{"compound": "SrAg2S2", "space_group": "P-3m1", "method": "PBEsol", "remark": "doubtful", "total (electronic + ionic) dielectric constant": 15.0}
{"compound": "monoclinic Zn₂HgCdS₄", "space_group": "#8", "system": "-1.5% strain applied along the [010] axis", "method": "PBEsol", "remark": "doubtful", "total (electronic + ionic) dielectric constant": 11.5}